Simulation summary

[N12] MgRh5 in P-62m, +2% biaxial strain in the (0001) plane, other dimensions held: density of states N(E) averaged over approximately EF ± 0.2 eV = 1.393 states/eV per atom, E_strain = 15.87 meV atom⁻¹, average in-plane stress (σxx + σyy)/2 (tensile > 0) = 8.442 GPa
[r2SCAN meta-GGA] Ca2AgY in P4mm, on the lattice of Ca2MgY: density of states N(E) averaged over approximately EF ± 0.2 eV = 1.058 states/eV per atom, ⟨vF⟩ = 2.817 10⁵ m/s, polarization-averaged intraband plasma energy = 3.236 eV, ħω_p,ab = 2.965 eV, Drude plasma frequency for light polarized along c = 3.721 eV, orientation-averaged ρλ product = 17.75 10⁻¹⁶ Ω m²
[HSE06 hybrid DFT] Nb3 V1 in Cmcm, #63: density of states N(E) averaged over approximately EF ± 0.2 eV = 1.227 states/eV per atom
[vdW-DF-cx] In1 La1 Sc1 in P4/nmm, #129: density of states N(E) averaged over approximately EF ± 0.2 eV = 1.599 states/eV per atom
[WC+SOC] Nb1 Pt1 Ti2 in Fm3̄m, #225: density of states N(E) averaged over approximately EF ± 0.2 eV = 0.993 states/eV per atom, ⟨vF⟩ = 2.725 10⁵ m/s
[HSE06 hybrid DFT] L12 NiPt3 in Pm-3m: density of states N(E) averaged over approximately EF ± 0.2 eV = 0.744 states/eV per atom, largest atomic spin magnetic moment = 1.328 Bohr magnetons
[PBEsol+SOC] RuCu7 in Fm-3m: density of states N(E) averaged over approximately EF ± 0.2 eV = 0.694 states/eV per atom
[vdW-DF3-opt2] MoSi2-type Au₂Al in I4/mmm, #139: density of states N(E) averaged over approximately EF ± 0.2 eV = 0.235 states/eV per atom, ⟨vF⟩ = 11.75 10⁵ m/s
[vdW-DF-C09] Cu6 Ir1 Sc1 in Fm3̄m, #225: density of states N(E) averaged over approximately EF ± 0.2 eV = 0.480 states/eV per atom
[r2SCAN meta-GGA] C4 Ti3 Zr3 in C2, #5: density of states N(E) averaged over approximately EF ± 0.2 eV = 0.594 states/eV per atom
[r2SCAN+rVV10] YRh2Zn3 in P6/mmm: density of states N(E) averaged over approximately EF ± 0.2 eV = 0.507 states/eV per atom
[DFT (PBEsol)] B3 C1 Y2 in Imm2, #44: density of states N(E) averaged over approximately EF ± 0.2 eV = 0.232 states/eV per atom
[DFT (PBEsol)] Al2 C2 Nb1 Zr3 in P3m1, #156: density of states N(E) averaged over approximately EF ± 0.2 eV = 0.376 states/eV per atom, Voigt–Reuss–Hill shear modulus = 99.20 GPa, VRH Young's modulus = 241.8 GPa, elastic stiffness constant C11 = 275.4 GPa, elastic stiffness constant C12 = 69.53 GPa, elastic stiffness constant C13 = 89.56 GPa
[BLYP] C4 Ta1 V2 W1 in P3m1, #156: density of states N(E) averaged over approximately EF ± 0.2 eV = 0.799 states/eV per atom
[r2SCAN+SOC] CaLaPt4 in Immm: density of states N(E) averaged over approximately EF ± 0.2 eV = 0.673 states/eV per atom
[SOGGA] ZnP2 in P-3m1: density of states N(E) averaged over approximately EF ± 0.2 eV = 0.284 states/eV per atom, ⟨vF⟩ = 9.436 10⁵ m/s
[HSE06 hybrid DFT] vanadium disilicide in Cmcm, #63, same cell size and shape as TiSi₂: density of states N(E) averaged over approximately EF ± 0.2 eV = 0.304 states/eV per atom
[AM05] Mg3 Sc1 in P6₃/mmc, #194: density of states N(E) averaged over approximately EF ± 0.2 eV = 0.932 states/eV per atom
[SOGGA] MgPt2In in P4/mmm: density of states N(E) averaged over approximately EF ± 0.2 eV = 0.269 states/eV per atom, elastic stiffness constant C11 = 162.4 GPa, elastic stiffness constant C12 = 175.1 GPa, elastic stiffness constant C13 = 116.1 GPa, elastic stiffness constant C33 = 268.6 GPa, elastic stiffness constant C44 = 77.18 GPa
[HSE06 hybrid DFT] Ge2 Pt2 Y1 in I4/mmm, #139: density of states N(E) averaged over approximately EF ± 0.2 eV = 0.387 states/eV per atom
[mBEEF] KSe8 in I4/mmm: density of states N(E) averaged over approximately EF ± 0.2 eV = 0.563 states/eV per atom
[MS-PBEl] Hf1 Sc2 Zn6 in P6/mmm, #191: density of states N(E) averaged over approximately EF ± 0.2 eV = 0.700 states/eV per atom
[rev-vdW-DF2] Ag8 Al1 in I4/mmm, #139, (110) biaxial strain, ε = -1.5%: density of states N(E) averaged over approximately EF ± 0.2 eV = 0.273 states/eV per atom
[HSE06 hybrid DFT] Au1 Co1 Pd1 Sn2 in P3m1, #156: density of states N(E) averaged over approximately EF ± 0.2 eV = 0.352 states/eV per atom, Voigt–Reuss–Hill shear modulus = 34.13 GPa, VRH Young's modulus = 94.22 GPa, elastic stiffness constant C11 = 183.1 GPa, elastic stiffness constant C12 = 119.7 GPa, elastic stiffness constant C13 = 90.89 GPa
[HSE12s] Ga2 Rh1 Ru1 in P4/mmm, #123, same cell size and shape as RuRhAl₂: density of states N(E) averaged over approximately EF ± 0.2 eV = 0.192 states/eV per atom, ⟨vF⟩ = 11.00 10⁵ m/s
[HSE06 hybrid DFT] Hf2 Mn1 Ti3 in R3̄m, #166: density of states N(E) averaged over approximately EF ± 0.2 eV = 0.870 states/eV per atom, Voigt–Reuss–Hill shear modulus = 53.91 GPa, VRH Young's modulus = 142.1 GPa, elastic stiffness constant C11 = 222.3 GPa, elastic stiffness constant C12 = 89.75 GPa, elastic stiffness constant C13 = 82.40 GPa
[LAK] C1 Hf6 O2 in P3̄1m, #162: density of states N(E) averaged over approximately EF ± 0.2 eV = 0.635 states/eV per atom
[LAK] Nb1 W1 in Cmmm, #65: density of states N(E) averaged over approximately EF ± 0.2 eV = 0.772 states/eV per atom, ⟨vF⟩ = 6.260 10⁵ m/s, polarization-averaged intraband plasma energy = 7.614 eV, orientation-averaged ρλ product = 6.701 10⁻¹⁶ Ω m²
[AM05] YAu2Al in Fm-3m, on the lattice of ZrAu2Al: density of states N(E) averaged over approximately EF ± 0.2 eV = 0.392 states/eV per atom, ⟨vF⟩ = 7.945 10⁵ m/s
[MS2] In1 Pd1 in P6₃/mmc, #194: density of states N(E) averaged over approximately EF ± 0.2 eV = 0.370 states/eV per atom
[TM] Ti4Se5 in I4/m: density of states N(E) averaged over approximately EF ± 0.2 eV = 0.795 states/eV per atom
[DFT-LDA] Bi1 P1 Tl2 in I4̄2d, #122, same cell size and shape as In₂PBi: density of states N(E) averaged over approximately EF ± 0.2 eV = 0.124 states/eV per atom